B2GP-PLYP-D3(BJ)//ωB97X-D3(BJ) run on gaseous IrMeF3, name: trifluoro(methyl)iridium (remark: not checked against measurements; a ground state's spin is unsure) finished: adiabatic IE = 9.47 eV, vertical first electron affinity = 3.22 eV, electron affinity (adiabatic) = 3.77 eV
r²SCAN-D4//ωB97X-D3(BJ) run on gaseous B(CF3), name: (trifluoromethyl)boron finished: adiabatic IE = 9.71 eV
r²SCAN-D4//ωB97X-D3(BJ) run on gaseous SiHClI, name: chloroiodosilyl radical finished: adiabatic IE = 7.68 eV
r²SCAN-D4//ωB97X-D3(BJ) run on gaseous SiF2ClI, name: chlorodifluoroiodosilane finished: adiabatic IE = 10.02 eV
CCSD(T)//ωB97X-D3(BJ) run on gaseous GaMe3, name: trimethylgallium (TMGa) (remark: not checked against measurements) finished: adiabatic IE = 8.67 eV
ωB97M-V//ωB97X-D3(BJ) run on gaseous SiCl2I, name: dichloroiodosilyl radical finished: adiabatic IE = 7.53 eV
PBE0-D3(BJ)//ωB97X-D3(BJ) run on gaseous SnCl2(OEt), name: dichloro(ethoxo)tin (remark: not checked against measurements; the ion is at best metastable) finished: adiabatic IE = 8.21 eV
ωB97M-V//ωB97X-D3(BJ) run on gaseous GeMe2(SMe), name: (methanethiolato)dimethylgermanium (remark: not checked against measurements) finished: adiabatic IE = 6.16 eV
ωB97M-V//ωB97X-D3(BJ) run on gaseous Zn(OCH2CF3), name: (2,2,2-trifluoroethoxo)zinc (remark: not checked against measurements) finished: adiabatic IE with rearrangement upon ionization = 8.29 eV
r²SCAN-D4//ωB97X-D3(BJ) run on gaseous Pt(CO)2(OH2), name: aquadicarbonylplatinum (remark: not checked against measurements; a structure keeps a stray imaginary mode) finished: adiabatic IE = 8.05 eV
ωB97M-V//ωB97X-D3(BJ) run on gaseous FeOCl, name: chlorooxoiron (remark: not checked against measurements; the double hybrid and the other functionals disagree; a ground state's spin is unsure) finished: adiabatic IE = 10.50 eV
ωB97M-V//ωB97X-D3(BJ) run on gaseous Si(CF3)4, name: tetrakis(trifluoromethyl)silane (remark: not checked against measurements; the ion is at best metastable) finished: adiabatic IE = 11.65 eV
B2GP-PLYP-D3(BJ)//ωB97X-D3(BJ) run on gaseous GaClI2, name: chlorodiiodogallium (remark: not checked against measurements) finished: adiabatic IE = 9.53 eV, electron affinity (adiabatic) = 2.01 eV
ωB97M-V//ωB97X-D3(BJ) run on gaseous ZrCl2, name: zirconium dichloride (remark: not checked against measurements) finished: adiabatic IE = 7.20 eV, vertical first electron affinity = 1.40 eV, electron affinity (adiabatic) = 1.56 eV, vertical detachment energy of the anion = 1.61 eV
B2GP-PLYP-D3(BJ)//ωB97X-D3(BJ) run on gaseous IrCl, name: iridium monochloride (remark: not checked against measurements) finished: adiabatic IE = 9.09 eV
ωB97M-V//ωB97X-D3(BJ) run on gaseous GaH2(NEtMe), name: (ethylmethylamido)dihydridogallium (remark: not checked against measurements) finished: adiabatic IE = 7.77 eV
ωB97M-V//ωB97X-D3(BJ) run on gaseous Hf(vinyl)(OMe)2, name: dimethoxo(vinyl)hafnium (remark: not checked against measurements) finished: adiabatic IE = 5.71 eV
ωB97M-V//ωB97X-D3(BJ) run on gaseous TaCl4(NMe3), name: tetrachloro(trimethylamine)tantalum (remark: not checked against measurements) finished: adiabatic IE = 6.68 eV
ωB97M-V//ωB97X-D3(BJ) run on gaseous WCl5(NEtMe), name: pentachloro(ethylmethylamido)tungsten (remark: not checked against measurements; the ion is at best metastable) finished: adiabatic IE = 8.67 eV
ωB97M-V//ωB97X-D3(BJ) run on gaseous PH2(tBu), name: (tert-butyl)phosphine (remark: not checked against measurements) finished: adiabatic IE = 8.59 eV
ωB97M-V//ωB97X-D3(BJ) run on gaseous AlCl(Me-amd), name: chloro(N,N'-dimethylacetamidinato)aluminium (remark: not checked against measurements) finished: adiabatic IE = 5.39 eV
PBE0-D3(BJ)//ωB97X-D3(BJ) run on gaseous RhOI, name: iodooxorhodium (remark: not checked against measurements; a ground state's spin is unsure) finished: adiabatic IE = 9.08 eV
ωB97M-V//ωB97X-D3(BJ) run on gaseous RhF3, name: rhodium trifluoride (remark: not checked against measurements; a ground state's spin is unsure) finished: adiabatic IE = 11.64 eV, electron affinity (adiabatic) = 3.72 eV, vertical detachment energy of the anion = 4.11 eV
ωB97M-V//ωB97X-D3(BJ) run on gaseous ZnF2, name: zinc difluoride (remark: not checked against measurements) finished: adiabatic IE = 13.65 eV, vertical first electron affinity = 0.22 eV, electron affinity (adiabatic) = 0.90 eV, vertical detachment energy of the anion = 2.12 eV
ωB97M-V//ωB97X-D3(BJ) run on gaseous TaCl4(SMe2), name: tetrachloro(dimethyl sulfide)tantalum (remark: not checked against measurements) finished: adiabatic IE = 6.76 eV
PBE0-D3(BJ)//ωB97X-D3(BJ) run on gaseous RhI4, name: rhodium tetraiodide (remark: not checked against measurements; a ground state's spin is unsure) finished: adiabatic IE with rearrangement upon ionization = 8.52 eV, electron affinity (adiabatic) = 3.87 eV
r²SCAN-D4//ωB97X-D3(BJ) run on gaseous SnCl3(NHMe), name: trichloro(methylamido)tin (remark: not checked against measurements; the ion is at best metastable) finished: adiabatic IE = 8.62 eV
CCSD(T)//ωB97X-D3(BJ) run on gaseous GaBr2I, name: dibromoiodogallium (remark: not checked against measurements) finished: adiabatic IE = 9.86 eV, electron affinity (adiabatic) = 2.02 eV
B2GP-PLYP-D3(BJ)//ωB97X-D3(BJ) run on gaseous IrOCl4, name: tetrachlorooxoiridium (remark: not checked against measurements) finished: adiabatic IE with rearrangement upon ionization = 10.02 eV, vertical first electron affinity = 4.06 eV, electron affinity (adiabatic) = 4.59 eV, vertical detachment energy of the anion = 4.59 eV
PBE0-D3(BJ)//ωB97X-D3(BJ) run on gaseous Al(NH2)3, name: triamidoaluminium (remark: not checked against measurements) finished: adiabatic IE = 8.76 eV
ωB97M-V//ωB97X-D3(BJ) run on gaseous MoF4(NCO), name: tetrafluoro(isocyanato)molybdenum (remark: not checked against measurements) finished: adiabatic IE = 9.50 eV
r²SCAN-D4//ωB97X-D3(BJ) run on gaseous OsOCl, name: chlorooxoosmium (remark: not checked against measurements; a ground state's spin is unsure) finished: adiabatic IE = 9.16 eV